Computed values

α-cristobalite SiO2(101) with 4.9 single silanols per nm², reaction O-Fe(C5H5)* + H2O + H2O → O-Fe(OH)* + CpH + H2O (co-reactant's ligand exchange; following O-H* + FeCp2 → O-Fe(C5H5)* + CpH; the grafted Fe is bonded to one O and one OH of the surface), 1.63 nm² cell by r2SCAN+rVV10 → net Bader charge of the reacting Fe atom at the saddle point 1.29 e